Computed values

Formula	Space group	Theory	Net magnetic moment [μB/atom]
Ba2AgLiO4	P4/mmm, No. 123	r2SCAN+rVV10	0.0